1. neutral H atom interacting with a neutral Ca atom in vacuum, most stable electronic state found, E = 0 for the dissociated atoms: scalar-relativistic r2SCAN (remark: not checked against measurements) interaction potential at an internuclear distance of 0.05 Å 4120.0 eV, interaction potential at an internuclear distance of 0.07 Å 2638.1 eV, interaction potential at an internuclear distance of 0.1 Å 1579.7 eV, interaction potential at an internuclear distance of 0.125 Å 1120.3 eV, interaction potential at an internuclear distance of 0.15 Å 836.8 eV, interaction potential at an internuclear distance of 0.2 Å 519.4 eV
2. wurtzite CoO(0001) with 5.7 bridging OH per nm² (a model of cobalt's native oxide), reaction O-H* + Ru(tmm)(CO)3 → O-Ru(CO)3(tmm·H)* (Ru(tmm)(CO)3 = tricarbonyl(trimethylenemethane)ruthenium) at a full inhibitor layer of acetic acid (bound by AcOH + OH* → C2H3O2* + H2O; 5.7 per nm²), less one molecule per cell,, 1.40 nm² cell, gas at 10 Pa: transition-state theory on r2SCAN+rVV10 (remark: not checked against measurements; a higher saddle may lie on the way; an unconfirmed saddle; with estimated vibrations) Arrhenius activation energy of the surface reaction starting from the adsorbed state at 250 °C 1.52 eV, base-10 logarithm of the Arrhenius A factor for reaction from the adsorbed precursor state in s⁻¹ at 250 °C 12.4, lg(k/s⁻¹) for the reaction starting from the adsorbed state, 250 °C -2.2, log10 of the reactive uptake coefficient at 250 °C -13.9
3. gas-phase reaction SnCl3(O2CH) → SnCl3 + O2CH: a collision-limit estimate on ωB97M-V//PBE0-D3(BJ) (remark: not checked against measurements) upper-bound log10 k(p→∞) at 200 °C, with k in s⁻¹ -19.8, upper-bound log10 k(p→∞) at 300 °C, with k in s⁻¹ -13.0, upper-bound log10 k(p→∞) at 400 °C, with k in s⁻¹ -8.2
4. amorphous In-Ga-Zn oxide (In:Ga:Zn = 5:1:6), O atom (neighbours Zn at 1.99 Å (which has 4 O), In at 2.09 Å (4 O), In at 2.19 Å (5 O), Zn at 2.24 Å (5 O); 2.83 Å from the defect) at an O vacancy (charge +1; the missing O was bonded to 2 In, 1 Ga and 1 Zn; nearest metals Ga at 1.8 Å, In at 2.0 Å, Zn at 2.4 Å, In at 2.7 Å and In at 3.6 Å): HSE06 on r2SCAN geometries (remark: a learned potential made the glass; this form is never the stable one in HSE06) spin-up minus spin-down s-electron count in the atomic PAW sphere 0.004 electrons, p component of the local spin magnetization in the PAW sphere 0.050 electrons
5. one W atom on free-standing graphene with a divacancy whose 4 rim atoms each carry one H: HSE06+rVV10 on r2SCAN+rVV10 geometries (remark: the same calculation in r2SCAN+rVV10 missed its lab check) transition-state energy relative to the isolated atom, for passage through the sheet 0.18 eV, ΔETS for passing through the sheet (ref. adatom on pristine sheet) 0.73 eV
6. free-standing (011) slab of polar orthorhombic (Pca21) HfO2 with 4 cation layers, P along [001], double-sided H2O adsorption (3 per face) with 1 H⁺ removed at P+ and re-adsorbed at P−, all per 37 Å² cell: r2SCAN+rVV10 (remark: not checked against measurements; some molecules are loosely bound and turn easily; sensitive to the arrangement of H; the k-mesh can miss a band edge) Eea relative to the bulk conduction-band edge (positively polarised face) 1.61 eV, electron affinity of the P− face measured from the bulk EC 1.74 eV
7. the gas-phase reaction BH2Me → BHMe + H: a collision-limit estimate on PBE0-D3(BJ) (remark: not checked against measurements) upper-bound log10 k(p→∞) at 200 °C, with k in s⁻¹ -29.5, upper-bound log10 k(p→∞) at 300 °C, with k in s⁻¹ -21.4, upper-bound log10 k(p→∞) at 400 °C, with k in s⁻¹ -15.7
8. aqueous reaction of OH⁻ and N(CH3)4⁺ with Si(NH2)3-N(SiH3)2 (a model cluster for Si3N4) that breaks the Si–N bond, microsolvated by 3 additional H2O, c(preassociated etchant) = 1 mol/L, associative path: r2SCAN-D4/SMD//B3LYP-D4 (remark: this method missed its lab check; ωB97M-V's Si-N barriers are far below those from measured etch rates) effective activation Gibbs energy at 25 °C (maximum rise above the lowest preceding minimum, reactants included) 55.1 kJ mol⁻¹, log10 of the Eyring rate constant per bond (s⁻¹) at 25 °C and 1 M preassociated etchant 3.1
9. wurtzite Al0.67Sc0.33N with Ca on 6.25% of the cation sites and compensating vacancies on 2.08% of the N sites, stress-free, one quasi-random Al29Sc16Ca3N47 cell: LDA (remark: not checked against measurements) unit-cell dimension a 3.298 Å, unit-cell parameter c 4.890 Å
10. amorphous InGaZnO4 (cooled at 270 K/ps), O atom (bonded to 1 In and 2 Ga; 3.05 Å from the defect) at an O vacancy holding one H (charge +1; as H on metal; the missing O was bonded to 1 In, 1 Ga and 2 Zn; nearest metals Zn at 1.6 Å, In at 2.2 Å, Zn at 2.6 Å, Ga at 3.1 Å and In at 3.4 Å): LAK on r2SCAN geometries (remark: such values missed their lab check; a learned potential made the glass; includes a lasting rearrangement of the glass) ¹⁷O quadrupolar coupling constant C_Q 4.63 MHz
11. P-substituted Ge (Fd-3m, dopant site fraction 3.12%, dopant density 1.4×10²¹ cm⁻³), neutral dopants in a periodic supercell, undoped r2SCAN lattice parameters, without SOC, CBM taken at L: TASK on r2SCAN geometries (remark: not checked against measurements) ratio of free-electron concentration to dopant concentration 1
12. rhodium metal (Fm-3m, no. 225), 1/2[1-10](111) slip: RPBE on r2SCAN geometries (remark: not checked against measurements) γ_usf with in-plane atomic positions held fixed and relaxation along the plane normal 868 mJ/m²